DFT results

At the r2SCAN ΔSCF level, a Hf atom (bonded to 5 O at 2.05 to 2.17 Å and 1 W at 3.32 Å; 2.7 Å into the amorphous HfO2 from the electrode's outer plane) in a stack of W(110)/a-HfO2/W(110) (remark: atoms' shifts narrowly missed their lab check; one small model of the interface; the stack has a lower, rebuilt form; a final state screened by an electron from the metal, up to 1 eV under the poorly screened one; the shift's zero is unsure by a few tenths of an eV; the frozen core made Hf's shifts 21% too large in test molecules) shows a core-level Hf 4f binding-energy shift (relative to the mean line 3 to 5.5 Å from the metal in the amorphous HfO2) of -0.59 eV.